{"formula": "Al6WO12", "sg": "R-3", "xc": "SevenNet-0 (machine-learned potential)", "Voigt–Reuss–Hill shear modulus [GPa]": 101.4, "E_VRH [GPa]": 261.4, "C11 [GPa]": 341.9, "C12 [GPa]": 128.8, "C13 [GPa]": 152.6, "C33 [GPa]": 312.3}
{"formula": "In4NPSbAs", "sg": "I-4", "xc": "PET-OMat-S (machine-learned potential)", "Voigt–Reuss–Hill shear modulus [GPa]": 28.27, "E_VRH [GPa]": 72.91, "C11 [GPa]": 85.00, "C12 [GPa]": 45.37, "C13 [GPa]": 45.44, "C33 [GPa]": 77.43}
{"formula": "NaLi2Zr3Rh3Sn3", "sg": "Imm2", "xc": "MACE-MPA-0 (machine-learned potential)", "Voigt–Reuss–Hill shear modulus [GPa]": 58.38, "E_VRH [GPa]": 151.6, "ω_max(Γ) of the simulation cell [cm⁻¹]": 421.6, "ΔE_mix vs. F-43m LiZrRhSn and F-43m NaZrRhSn [meV per atom]": 5.505, "VRH Poisson's ratio": 0.298, "speed of sound (longitudinal, polycrystalline) [km s⁻¹]": 5.089}
{"formula": "MgAs2O6", "sg": "P-31m", "xc": "SevenNet-l3i5 (machine-learned potential)", "Voigt–Reuss–Hill shear modulus [GPa]": 70.88, "E_VRH [GPa]": 180.5, "C11 [GPa]": 308.9, "C12 [GPa]": 126.7, "C13 [GPa]": 54.01, "C33 [GPa]": 177.7}